Simulation summary

We ran DFT (r2SCAN) on a pair of substitutional tungsten (replacing copper) and interstitial nitrogen atoms in cubic copper (Cu) (Fm-3m, no. 225) (supercell of 108 sites, pair distance 3.15 Å, 3 shared host neighbours, N with 6 neighbouring Cu) and found that its change in the relaxation volume on pairing is -0.3 Å³, its largest displacement of a host atom is 0.15 Å, its Bader charge of W is 0.56 e, its shortest W-Cu distance is 2.53 Å, its displacement of W off the lattice site is 0.07 Å and its Bader charge of N is -1.19 e. When the Co-O pair (Co on Al's site and interstitial O) in Al (Fm-3m) (108-site supercell, 3.37 Å apart, sharing 2 host neighbours, O beside 4 Al) is calculated with DFT (r2SCAN), the change in the relaxation volume on pairing is 0.8 Å³, the largest displacement of a host atom is 0.18 Å, the Bader charge of Co is -1.29 e, the shortest Co-Al distance is 2.71 Å, the displacement of Co off the lattice site is 0.04 Å and the Bader charge of O is -1.86 e.